DFT results

Li6Mg2CdSi3Te12 (1 0 3) surface in I-4, No. 82 by DFT (r2SCAN) (remark: may be polar) -> surface energy σ 0.38 J m⁻²
Sc-Ni-Cu compound Sc2NiCu in Fm-3m, No. 225, (1 1 0) surface plane, no spin by r2SCAN+rVV10 -> surface energy σ 1.60 J m⁻²
beryllium molybdenum nitride (Be3MoN4) in Pmn21, No. 31, (0 1 0) surface plane by DFT (r2SCAN) -> surface energy σ 0.99 J m⁻²
CaGe2 in I41/amd, (110) surface by DFT (PBEsol) -> surface energy σ 0.54 J m⁻²
yttrium molybdate (0 1 0) surface in C2/c, No. 15 by DFT (r2SCAN) -> surface energy σ 0.48 J m⁻²
rhombohedral nickel carbide (11-26) surface, no spin by DFT (r2SCAN) -> surface energy σ 2.18 J m⁻²
Mg8GeSb (1 0 2) surface in P4mm, No. 99 by r2SCAN+rVV10 -> surface energy σ 0.73 J m⁻²
RuSb2O6 (2 1 1) surface in P42/mnm, No. 136 by DFT (r2SCAN) -> surface energy σ 0.48 J m⁻²